When Cu2BeSnS4 in I-42m is calculated with r2SCAN, the calculated direct gap Eg^dir is 0.34 eV and the calculated band gap with SOC is 0.33 eV. When Sn2Se3S in R-3m is calculated with r²SCAN+rVV10, the calculated direct gap Eg^dir is 0.73 eV and the calculated band gap with SOC is 0.63 eV.